Computed values

With PBEsol ΔSCF on r²SCAN+rVV10 geometries, we obtain for a surface Ti atom (bonded to 5 N, and to N of the adsorbate; 0.1 Å below the adsorbate-free surface's top heavy atom; one of 2 alike) beside the adsorbed product of the step Hf(NEtMe)4 → Hf(NEtMe)3* + NEtMe* on TiN(100) (clean surface) (adsorption density 0.86 nm⁻²) (remark: its lab check passed, but had no case like this; the product may have lower forms) a ΔBE(Ti 2p3/2) vs. the substrate peak of -0.11 eV.
Calculations on a surface Ti atom (bonded to 8 Si, and to F of the adsorbate; 0.1 Å above the adsorbate-free surface's top heavy atom; one of 4 alike) beside reacted MoF6 (split into F4Mo (on Si and Ti) and 2 × F (on Ti)) on pristine (001) facet of C54-type TiSi2 (adsorption density 0.64 nm⁻²) with r²SCAN ΔSCF on r²SCAN+rVV10 geometries (remark: its lab check passed, but had no case like this; the thin slab distorts; the surface is metastable, as it has a lower form; other products may be lower) yield a ΔBE(Ti 2p3/2) vs. the substrate peak of 0.94 eV, an initial-state part of BE(Ti 2p3/2) − BE(substrate Ti 2p3/2) of 1.25 eV and a final-state (screening) contribution to the Ti 2p3/2 binding energy shift from the substrate line of -0.31 eV.